Simulation summary

Crystal  Space group  System  Theory  Remark  Vertical emission energy for radiative capture of a hole by the defect in charge state +3 [eV]  Vertical absorption energy for exciting a valence band electron to the defect at charge +4 [eV]
monoclinic HfO2  P21/c  P on O's site, on the O site with 4 Hf neighbours at a mean 2.20 Å, net spin 1 μB at charge +4 and 0 μB at charge +3  HSE06  it has rearranged away from the named sites; one charge is never the lowest (negative U); the host also self-traps holes; such energies were too low in their lab check  0.77  2.68